First-principles data

Sn3GeTe4 (P3m1, #156)
functional: HSE06 hybrid DFT
remark: doubtful: it includes the strain energy of another functional's geometry
energy of mixing ΔE_mix (reference states: GeTe and SnTe, both in space group P3m1): 5.005 meV per atom

SnGeTe2 (Pm, #6)
functional: HSE06 hybrid DFT
remark: doubtful: it includes the strain energy of another functional's geometry
energy of mixing ΔE_mix (reference states: GeTe and SnTe, both in space group P3m1): 7.413 meV per atom